[DFT-PBE] ordered NbAs0.5P0.5 (Imm2), -1.5% strain applied along the [010] axis (remark: doubtful): density of states within about 0.2 eV of the Fermi level = 0.172 states/eV per atom